Calculated properties

Calculations on the reaction Si-C + H2O → Si-OH + H-C of one molecule with one Si-C bond in Si32C16O48H32 model of organosilicate glass (SiCOH) in which one bridge in four is CH2 (a single 1.87 Å bond, picked for its low product energy, between the attacked Si (bound to 2 O, 2 C) and the leaving C (bound to 2 H, 2 Si, angles to the bond 107°, 111°, 116°)) with rev-vdW-DF2 on r2SCAN+rVV10 geometries (remark: the same calculation in r2SCAN+rVV10 missed its lab check on reaction energies; the glass is a bond-switching model) yield a ΔE_rxn (vs. free molecule + empty glass, negative = favourable) of -1.05 eV.